DFT results

IrPO2F6 (Cmmm) | HSE06+D3 | magnetic moment 0.20 μB per atom
C10H24N2NiO6 (C2), at 2 GPa | hybrid DFT (HSE06) | magnetic moment 0.05 μB per atom
orthorhombic Mo2ZrSnS8 (Amm2, No. 38) | rVV10 | magnetic moment 0.04 μB per atom
NiO (R-3m), +0.75% uniaxial strain along [1-100] | PBEsol+U | magnetic moment 0.00 μB per atom
MnB4 (Immm) | DFT-LDA | magnetic moment 0.09 μB per atom
monoclinic ReAu3Cu (C2/c, No. 15) | N12 | magnetic moment 0.20 μB per atom
cubic Cu6AlGaPtO8 (F-43m, No. 216) | EV93 | magnetic moment 0.35 μB per atom
tetragonal La2CrIr3P4 (P-4m2, No. 115) | rMGGAC | magnetic moment 0.30 μB per atom